DFT results

bare RuAl(110), surface Ru atom (bonded to 6 Al and 4 Ru, and to C and O of the adsorbate; 0.2 Å above the adsorbate-free surface's top heavy atom) beside intact adsorbed CO2, coverage 1.00 per nm²
functional: PBEsol ΔSCF on r2SCAN+rVV10 geometries
remark: its lab check passed, but had no case like this
Ru 3d5/2 chemical shift referenced to the substrate's own Ru 3d5/2 line: 0.41 eV